Computed values

At the PBEsol level, La3Li3Sb4 [I-43d, cubic] shows an enthalpy of formation of -0.90 eV/atom.

According to MACE-MPA-0 (machine-learned potential), Rb2Ag2HfSe4 [C222, orthorhombic] has a bulk modulus of 20 GPa.

According to HSE06, Mo2W3Ni [Amm2, orthorhombic] (at 8 GPa) has a cell volume per atom of 14.6 Å^3/atom.

At the MACE-MPA-0 (machine-learned potential) level, Ni3CuAl2 [P3m1] (+1.2% biaxial strain in the (11-20) plane) shows a cell volume per atom of 12.3 Å^3/atom.